| crystal | space group | system | method | remark | result |
|---|---|---|---|---|---|
| gaseous IrOCl | - | name: chlorooxoiridium | CCSD(T)//ωB97X-D3(BJ) | not checked against measurements; spin-contaminated | VIE 10.13 eV; IP_ad 10.15 eV; vertical first electron affinity 2.27 eV |
| NbBe2 | Fd-3m | r2SCAN structure | r2SCAN+SOC + Boltzmann transport with a constant mean free path | the same calculation in r2SCAN missed its lab check | ordinary Hall effect (OHE) coefficient at 295 K (weak field, negative for electrons) 3.42 ×10⁻¹⁰ m³/C |